{"formula": "orthorhombic Ba5P4", "sg": "Cmce, orthorhombic", "xc": "r2SCAN+rVV10", "Pugh's ductility index (B/G)": 1.97, "longitudinal sound velocity [km/s]": 3.75, "sound velocity v_T (shear mode) [km/s]": 2.06, "mean acoustic wave velocity [km/s]": 2.30, "Debye temperature T_D [K]": 215, "κ_min [W/mK]": 0.43}
{"formula": "orthorhombic PtK2RbO2", "sg": "Pnnm, orthorhombic", "xc": "r2SCAN", "G [GPa]": 13.4, "Young's modulus E [GPa]": 34.4, "ν": 0.28, "density [g cm⁻³]": 4.66, "bulk modulus [GPa]": 25.4, "universal elastic anisotropy (A_U)": 1.7}